Calculated properties

Task: estimate the LDA result for AlGaO3 in R3c (+3.6% biaxial strain in the (0001) plane, other dimensions held).
Answer: hole effective mass (harmonic mean over directions) 1.858 m_e, strain energy 40.94 meV/atom and avg. in-plane stress (+ = tension) 19.43 GPa

Q: What does rev-vdW-DF2 give for rhombohedral ReSSe in R3m, No. 160 (at the lattice parameters of HfSSe)?
A: The incompressibility is 20 GPa.

Task: estimate the r2SCAN result for Ag2CaSiO4 in I-42m.
Answer: formation enthalpy -2.0 eV per atom

Task: estimate the r2SCAN result for hexagonal Hf₂Al₃C₄ in P6₃/mmc, No. 194.
Answer: atomic volume 12 Å^3/atom

Task: estimate the r²SCAN+rVV10 result for tetragonal ordered Mg₀.₅Cd₀.₅PbO₂ in I4mm, No. 107.
Answer: unit-cell parameter a 5.760 Å, lattice parameter c 25.35 Å, density 7.288 g/cc and average distance from each atom to its closest neighbor 2.174 Å

Task: estimate the PET-OMAD-S (machine-learned potential) result for trigonal In₃Al₃PAs₅ in P3m1, No. 156 (+3% equibiaxial strain in (0001), other strain components zero).
Answer: strain energy 19.45 meV/atom and avg. in-plane stress (+ = tension) 3.885 GPa

Task: estimate the PBEsol result for rhombohedral LaCo₃B₄O₁₂ in R32, No. 155 (biaxial ε∥ = +1%, (0001) plane).
Answer: CBM effective mass 1.73 m_e

Task: estimate the HSE06 result for rhombohedral Al₂O₃ in R-3, No. 148.
Answer: computed VBM–CBM gap 7.8 eV
In experiments on Al2O3 (sapphire, R-3c), the band gap is 9.0 eV (300 K).

Q: What does PBE give for Tl2ClBr in P4/mmm?
A: The hole effective mass (harmonic mean over directions) is 0.438 m_e.

Q: What does PBEsol give for rhombohedral ordered In₀.₅GaAl₀.₅O₃ in R3, No. 146 (-4.5% equibiaxial strain in (0001), other strain components zero)?
A: The strain energy is 77.07 meV/atom and the avg. in-plane stress (+ = tension) is -29.31 GPa.

Q: What does MACE-MPA-0 (machine-learned potential) give for B2 ScAl in Pm-3m?
A: The atomic volume is 20 Å^3/atom.

Task: estimate the PBE result for rhombohedral NaInS₂ in R-3m, No. 166 (biaxial ε∥ = +1.2%, (0001) plane).
Answer: unit-cell parameter a 3.896 Å, lattice parameter c 19.95 Å, density 3.835 g/cc, average distance from each atom to its closest neighbor 2.741 Å, minimum first-shell coordination distance d_min of In 2.679 Å and maximum first-shell In–neighbour separation r_max 2.679 Å
Measurements on unstrained NaInS2 (α-NaFeO2 type, R-3m) find a = 3.803, c = 19.89 Å (X-ray diffraction).